- Na2TlNbO4 (space group I-42m): MACE-MPA-0 (machine-learned potential) (remark: doubtful: it relaxed to a cell whose proportions differ from the given one's by over 8%) Hill-averaged shear modulus GH 6.06 GPa, polycrystalline Young's modulus (Hill) 16.88 GPa, single-crystal elastic constant C11 71.24 GPa, single-crystal elastic constant C12 30.93 GPa, single-crystal elastic constant C13 32.84 GPa, single-crystal elastic constant C33 23.37 GPa